First-principles data

Calculations on single-layer GaInSSe₂ with the α-In₂Se₃ structure, layer sequence Se–Ga–S–In–Se from the bottom (reversed form (fourfold metal above) on the polar form's lattice, polar form being the one with its fourfold metal below) with r2SCAN+rVV10 (remark: not checked against measurements) yield a Ga-Se distance for Ga with 6 neighbors of 2.53 Å, a Ga-S distance for Ga with 6 neighbors of 2.69 Å, an In-S distance for In with 4 neighbors of 2.39 Å and an In-Se distance for In with 4 neighbors of 2.60 Å.